Calculated properties

Q: What does PBEsol give for the Au impurity on the (110) surface of Mo (Im-3m, #229) (surface: vicinal (5 4 -1), unreconstructed, step direction: [1-11], terrace width: 11.5 Å, line density: 1 Au per 8.1 Å of step, site: terrace center, top layer, substituting Mo) (remark: converged only to about 0.04 eV)?
A: The change in the work function from the clean surface's is 0.03 eV.